Simulation summary

At the AMSET without the carriers' screening of phonons (r2SCAN's bands fitted to HSE06's, with spin-orbit coupling) level, hexagonal zirconium(II) iodide (ZrI₂) (P6₃/mmc, no. 194) (temperature: 900, bands: hse06, carriers: holes, doping: 19) shows a fraction of hole scattering due to polar phonons in the pure crystal at 900 K of 63 %, a polar optical phonon scattering rate of holes in the pure crystal at 900 K of 2.3 per ps and a S (AMSET, p = 10¹⁹ cm⁻³, T = 900 K) of 445 μV K⁻¹. According to AMSET without the carriers' screening of phonons (r2SCAN's bands fitted to HSE06's, with spin-orbit coupling), tetragonal Cu₂ZnSiTe₄ (I-4, no. 82) (temperature: 900, bands: hse06, carriers: holes, doping: 19) has a fraction of hole scattering due to polar phonons in the pure crystal at 900 K of 85 %, a polar optical phonon scattering rate of holes in the pure crystal at 900 K of 44.3 per ps and a S (AMSET, p = 10¹⁹ cm⁻³, T = 900 K) of 409 μV K⁻¹. According to AMSET without the carriers' screening of phonons (r2SCAN's bands fitted to HSE06's, with spin-orbit coupling), orthorhombic LiGa₆Si (Imma, no. 74) has a fraction of hole scattering due to polar phonons in the pure crystal at 900 K of 91 %, a ratio of the maximum p-type power factor along the best axis to the worst-axis power factor at the same carrier concentration (AMSET, 900 K) of 1.9, a peak thermoelectric power factor (PF) for holes along the most favorable axis calculated with AMSET at 900 K of 64.9 μW/(cm K²), a hole conductivity σ_p from AMSET (10¹⁹ holes/cm³, 900 K) of 84 S/cm and an AMSET-calculated mobility at 900 K for a hole concentration of 10¹⁹ cm⁻³ of 52 cm²/(V s). According to AMSET without the carriers' screening of phonons (r2SCAN's bands fitted to HSE06's, with spin-orbit coupling), monoclinic TlCu₃S₂ (P2₁/c, no. 14) has a fraction of hole scattering due to polar phonons in the pure crystal at 900 K of 97 %, a ratio of the maximum p-type power factor along the best axis to the worst-axis power factor at the same carrier concentration (AMSET, 900 K) of 15.6, a peak thermoelectric power factor (PF) for holes along the most favorable axis calculated with AMSET at 900 K of 15.2 μW/(cm K²), a hole conductivity σ_p from AMSET (10¹⁹ holes/cm³, 900 K) of 3 S/cm and an AMSET-calculated mobility at 900 K for a hole concentration of 10¹⁹ cm⁻³ of 2 cm²/(V s).